Computed values

| formula | space group | system | method | remark | E_f [eV] |
|---|---|---|---|---|---|
| Zr2InAl | P4/mmm | neutral Al vacancy, 32-atom cell, from the pure elements | MACE-MPA-0 (machine-learned potential) | - | 2.5 |
| monoclinic ordered In0.25Ga0.75Sb | #6 | neutral Ga vacancy (V_{Ga}) (site 2 of 3), 32 atoms per supercell, pure elements as reference | r²SCAN | - | 2.5 |
| orthorhombic NiTi2O5 | #63 | neutral O vacancy (V_{O}) (next to 2 Ni and 2 Ti), 48 atoms per supercell, pure elements as reference | r2SCAN+rVV10 | - | 5.1 |
| tetragonal KTl2TaSe4 | #121 | neutral Tl on the K site (Tl_{K}), 32 atoms per supercell, pure elements as reference | PET-OMAD-S (machine-learned potential) | - | 1.6 |
| tetragonal Ge4Si3 | #119 | neutral Ge vacancy (V_{Ge}) (site 5 of 5), Si-rich case, periodic cell with 70 atoms | TM | doubtful: it includes the strain energy of another functional's geometry | 2.6 |
| tetragonal LaYAuZn | #99 | neutral Au self-interstitial (Au_{i}), 32 atoms per supercell, pure elements as reference | GGA-PBEsol | - | 0.3 |
| orthorhombic CaFe2Al3 | #63 | neutral Ca vacancy (V_{Ca}), 24 atoms per supercell, pure elements as reference | MACE-MPA-0 (machine-learned potential) | - | 2.0 |
| monoclinic ordered GeSb2Se0.5Te3.5 | #6 | neutral Sb on the Ge site (Sb_{Ge}) (site 1 of 2), 28 atoms per supercell, pure elements as reference | r²SCAN | doubtful: it includes the strain energy of another functional's geometry | 0.4 |
| triclinic CuSbS2 | #2 | neutral Sb vacancy (V_{Sb}), 32 atoms per supercell, pure elements as reference | HSE06 | doubtful: it includes the strain energy of another functional's geometry | 2.8 |
| tetragonal CaRuIrSi2 | #119 | neutral Ir vacancy (V_{Ir}), 25 atoms per supercell, pure elements as reference | rev-vdW-DF2 | doubtful: it includes the strain energy of another functional's geometry | 2.9 |
| rhombohedral Pt3GaO8 | #166 | neutral Ga self-interstitial (Ga_{i}), 24 atoms per supercell, pure elements as reference | r2SCAN+rVV10+SOC | - | -2.6 |
| tetragonal LaPdGeP | #129 | neutral P vacancy (V_{P}), 32 atoms per supercell, pure elements as reference | r²SCAN | - | 1.6 |
| triclinic ordered PbS0.75Se0.25 | #2 | neutral Pb vacancy (V_{Pb}) (next to 4 S and 2 Se), 32 atoms per supercell, pure elements as reference | vdW-DF3-opt2 | doubtful: it includes the strain energy of another functional's geometry | 2.4 |
| VS2N3Cl2 | P-1 | neutral N vacancy (next to 2 S), 32-atom cell, from the pure elements | LDA | - | 0.4 |
| Cr3MnGa2 | P4mm | neutral Ga-on-Mn antisite, 24-atom cell, from the pure elements | r²SCAN | doubtful: the cells may be in different spin or electronic states, so their differences needn't come from the stated change | -1.5 |
| orthorhombic ordered Cd0.5Zn0.5S0.5Se0.5 | #25 | neutral Zn vacancy (V_{Zn}) (site 3 of 3), 24 atoms per supercell, pure elements as reference | HSE06 | doubtful: it includes the strain energy of another functional's geometry | 4.8 |
| BaCu4Se3 | Cmcm | neutral Ba vacancy, 32-atom cell, from the pure elements | HSE06 | doubtful: it includes the strain energy of another functional's geometry | 5.4 |
| trigonal ordered Hg0.375Zn0.625S0.625Se0.375 | #156 | neutral Se self-interstitial (Se_{i}), 48 atoms per supercell, pure elements as reference | r2SCAN+D4 | - | 1.0 |
| trigonal ordered BeZn2S0.5Se2.5 | #156 | neutral S vacancy (V_{S}), 48 atoms per supercell, pure elements as reference | GGA-PBEsol | - | 4.0 |
| orthorhombic Ca2LaCu4Si4 | #71 | neutral Cu vacancy (V_{Cu}) (3-fold site), 33 atoms per supercell, pure elements as reference | LDA | doubtful: it includes the strain energy of another functional's geometry | 1.3 |
| Sr4Zn | I4/mmm | neutral Zn interstitial, 25-atom cell, Zn-rich | GGA-PBEsol | - | 0.2 |
| cubic MgTiPtPd | #216 | neutral Pt on the Mg site (Pt_{Mg}), 32 atoms per supercell, pure elements as reference | TM | - | 0.2 |
| rhombohedral Zr2Ti2CrN5 | #160 | neutral Ti on the Zr site (Ti_{Zr}) (site 2 of 2), 40 atoms per supercell, pure elements as reference | r²SCAN | - | -0.1 |
| Sr14CaMg | P4/mmm | neutral Sr vacancy (site 2 of 5), 32-atom cell, from the pure elements | HSE06 | doubtful: it includes the strain energy of another functional's geometry | 1.0 |
| orthorhombic Sc6Zn5Si | #65 | neutral Sc on the Zn site (Sc_{Zn}) (site 2 of 3), 36 atoms per supercell, pure elements as reference | r²SCAN | - | 1.6 |
| orthorhombic ZnV2O6 | #38 | neutral Zn on the vanadium site (Zn_{V}) (7-fold site), 36 atoms per supercell, pure elements as reference | optPBE-vdW | doubtful: it includes the strain energy of another functional's geometry | 9.4 |
| VSe2H | - | neutral vanadium vacancy (Vac_{V}) in a sheet, 48 atoms per supercell, pure elements as reference | r²SCAN | - | 7.0 |
| CaCoGa4 | Pmma | neutral Co vacancy, 24-atom cell, from the pure elements | HSE06 | doubtful: it includes the strain energy of another functional's geometry | 0.7 |
| MgZrRhNi | F-43m | neutral Rh-on-Zr antisite, 32-atom cell, from the pure elements | r²SCAN | - | 1.6 |
| RhPtSi | F-43m | neutral Pt-on-Rh antisite, 48-atom cell, from the pure elements | HSE06 | doubtful: it includes the strain energy of another functional's geometry | 0.0 |
| tetragonal ordered Sn0.0625Ge0.0625Si0.875 | #119 | neutral Si vacancy (V_{Si}) (next to 1 Ge and 3 Si), 32 atoms per supercell, pure elements as reference | LDA | doubtful: it includes the strain energy of another functional's geometry | 3.3 |
| trigonal TaSn3S7Se | #156 | neutral Se on the Sn site (Se_{Sn}) (site 3 of 3), 36 atoms per supercell, pure elements as reference | optB86b-vdW | doubtful: it includes the strain energy of another functional's geometry | 2.0 |